ScZr2Zn5 intermetallic in #139, (100)-oriented surface, 11.1 Å film; DFT (PBEsol); WF 4.0 eV
KBiTe2 in R-3m, (10-10) surface, 6.5 Å film; DFT (r2SCAN) (remark: doubtful: the k-mesh, or the interpolation on it, may be too coarse); WF 3.5 eV
Sr2Ag intermetallic in #12, (010)-oriented surface, 8.6 Å film; rev-vdW-DF2; WF 2.7 eV
Y2ZnIn intermetallic, film, in (110) orientation,, about 8 Å thick; vdW-DF3-opt2; WF 3.9 eV